First-principles data

- initially bare Cu(110), after adsorbing 8.4 S per nm², 0.72 nm² cell: r²SCAN+rVV10 (remark: a rebuilt layer, which a real surface needn't reach; from a provisional projection) mean ICOHP of the intact back bonds to Cu before the modification (surface Cu bonded to 1 S of the added atoms) -0.86 eV, mean ICOHP of the intact back bonds to Cu after the modification (surface Cu bonded to 1 S of the added atoms) -0.79 eV